Calculated properties

YSc4Al3N8 (space group Pm) was studied in SevenNet-l3i5 (machine-learned potential), where its highest phonon frequency at q = 0 for the cell used in the calculation equals 721.9 cm⁻¹.

Ni4CdZnO8 (space group F-43m, no. 216) was studied in PET-OMat-S (machine-learned potential), where its highest phonon frequency at q = 0 for the cell used in the calculation equals 642.1 cm⁻¹.

Within PBE+D4, ordered Al0.25Ga0.75P (space group P-43m, no. 215) is found to have a highest phonon frequency at q = 0 for the cell used in the calculation of 438.0 cm⁻¹ and a mixing energy relative to GaP and AlP in the F-43m structure of 2.751 meV/atom.

Within PBEsol, zirconium silicate (space group Pmc21, no. 26) is found to have a highest phonon frequency at q = 0 for the cell used in the calculation of 1096 cm⁻¹.

Within SevenNet-0+D3(BJ) (machine-learned potential), spinel magnesium indium oxide (space group Fd-3m, no. 227) is found to have a highest phonon frequency at q = 0 for the cell used in the calculation of 576.0 cm⁻¹.

Within PBEsol, CdMgGe2P4 (space group I-4, no. 82) is found to have a highest phonon frequency at q = 0 for the cell used in the calculation of 379.9 cm⁻¹, a mixing energy relative to CdGeP2 and MgGeP2 in the I-42d structure of -1.776 meV/atom and a hole eff. mass (directional harmonic avg.) of 0.249 mₑ.

Within PBEsol, Ag3LiCl4 (space group Pm-3m, no. 221) is found to have a highest phonon frequency at q = 0 for the cell used in the calculation of 198.5 cm⁻¹ and a mixing energy relative to LiCl and AgCl in the Fm-3m structure of 16.02 meV/atom.

Within rev-vdW-DF2, MgO (space group P4/mmm) is found to have a highest phonon frequency at q = 0 for the cell used in the calculation of 650.2 cm⁻¹.

CaMg2P2O8 (space group R3m) was studied in PBEsol, where its highest phonon frequency at q = 0 for the cell used in the calculation equals 1195 cm⁻¹.

Within PBEsol, fluorite-type magnesium fluoride (space group Fm-3m, no. 225) is found to have a highest phonon frequency at q = 0 for the cell used in the calculation of 468.4 cm⁻¹.

Within PBEsol, α-quartz-type gallium arsenate (space group P3121, no. 152) is found to have a highest phonon frequency at q = 0 for the cell used in the calculation of 921.9 cm⁻¹.

Within revPBE, zincblende mercury selenide (space group F-43m, no. 216) is found to have a highest phonon frequency at q = 0 for the cell used in the calculation of 163.2 cm⁻¹.

M'-lutetium tantalate (space group P2/c, no. 13) was studied in PBEsol, where its highest phonon frequency at q = 0 for the cell used in the calculation equals 805.4 cm⁻¹.

Within SevenNet-l3i5+D3(BJ) (machine-learned potential), Ti2GeO6 (space group C222, no. 21) is found to have a highest phonon frequency at q = 0 for the cell used in the calculation of 982.8 cm⁻¹.

Within PET-OMat-S (machine-learned potential), a 2D sheet of W3Te2S4 is found to have a highest phonon frequency at q = 0 for the cell used in the calculation of 391.2 cm⁻¹.

Within SevenNet-0+D3(BJ) (machine-learned potential), GaSrGeH (space group P3m1, no. 156) is found to have a highest phonon frequency at q = 0 for the cell used in the calculation of 790.7 cm⁻¹.

Within PBE, ordered BeSe0.25S0.75 (space group P-43m, no. 215) is found to have a highest phonon frequency at q = 0 for the cell used in the calculation of 648.6 cm⁻¹ and a mixing energy relative to BeSe and BeS in the F-43m structure of 12.20 meV/atom.

lithium aluminum selenide (space group I-42d, no. 122) was studied in PET-OMAD-S (machine-learned potential), where its highest phonon frequency at q = 0 for the cell used in the calculation equals 375.1 cm⁻¹.

zincblende indium arsenide was studied in PBE+D3(BJ), where its highest phonon frequency at q = 0 for the cell used in the calculation equals 212.4 cm⁻¹.

AgCuBr2 (space group P-4m2, no. 115) was studied in vdW-DF-cx, where its highest phonon frequency at q = 0 for the cell used in the calculation equals 172.0 cm⁻¹.

BiCs3SbBr9 (space group P3m1, no. 156) was studied in PBEsol, where its highest phonon frequency at q = 0 for the cell used in the calculation equals 200.1 cm⁻¹ and its mixing energy relative to Cs3Sb2Br9 and Cs3Bi2Br9 in the P-3m1 structure equals -0.094 meV/atom.

Within r2SCAN, BiLiS2 (space group R-3m, no. 166) is found to have a highest phonon frequency at q = 0 for the cell used in the calculation of 267.7 cm⁻¹.

CsTlTiF6 (space group P3m1) was studied in PBEsol, where its highest phonon frequency at q = 0 for the cell used in the calculation equals 579.7 cm⁻¹, its Hill shear modulus equals 7.87 GPa and its Hill Young's modulus E_H equals 19.15 GPa.

Within LDA, InBiGaAlSb4 (space group I-4) is found to have a highest phonon frequency at q = 0 for the cell used in the calculation of 279.0 cm⁻¹.

Sn2K2O3 (space group R-3m, no. 166) was studied in LDA, where its highest phonon frequency at q = 0 for the cell used in the calculation equals 726.3 cm⁻¹.

BiNbO4 (space group Pmn21) was studied in SevenNet-0 (machine-learned potential), where its highest phonon frequency at q = 0 for the cell used in the calculation equals 711.0 cm⁻¹.

Within PBEsol, beryllium telluride (space group F-43m, no. 216) is found to have a highest phonon frequency at q = 0 for the cell used in the calculation of 509.6 cm⁻¹.

ordered In0.75Ga0.25Te (space group I422, no. 97) was studied in PBEsol, where its highest phonon frequency at q = 0 for the cell used in the calculation equals 183.2 cm⁻¹.

Within r2SCAN, hexagonal germanium dioxide is found to have a highest phonon frequency at q = 0 for the cell used in the calculation of 944.0 cm⁻¹.

ordered AlP0.75As0.25 (space group I212121, no. 24) was studied in GFN1-xTB (tight binding), where its highest phonon frequency at q = 0 for the cell used in the calculation equals 417.6 cm⁻¹.

Within LDA, rhombohedral scandium fluoride (space group R-3c, no. 167) (remark: doubtful) is found to have a highest phonon frequency at q = 0 for the cell used in the calculation of 667.9 cm⁻¹.

Cs2LiSbI5Br (space group Pm) was studied in PET-OMat-S (machine-learned potential), where its highest phonon frequency at q = 0 for the cell used in the calculation equals 168.9 cm⁻¹.